Calculated properties

Crystal  System  Method  Remark  C_Q (e²qQ/h) of ¹⁷O [MHz]  Asymmetry parameter η of the electric field gradient tensor
a-InGaZnO<sub>4</sub>  O atom (bonded to 1 In, 1 Ga and 1 Zn at 1.83 to 2.06 Å), defect-free, melt-quenched sample 6  r2SCAN  such values missed their lab check; a learned potential made the glass; the sign means little, as η is near 1  5.52  0.91